Calculated properties

We ran r²SCAN+rVV10 on the reaction Zr-O + H2O → Zr-OH + H-O of one molecule with one Zr-O bond in glassy ZrO2 (at one 2.05 Å bond picked as typical, with the attacked Zr bonded to 7 O, and the leaving O to 3 Zr at angles of 98° and 140° to the bond, in the product) (remark: a learned potential made the glass; other bonds change too; the attacked bond doesn't fully break) and found that its Bader atomic charge Q of the attacked zirconium centre is 2.66 e, its Bader charge q(O) of the leaving atom is -1.36 e, its Bader effective charge of the O atom originating from the molecule is -1.33 e and its Bader charge q(H) of the transferred atom is 0.63 e.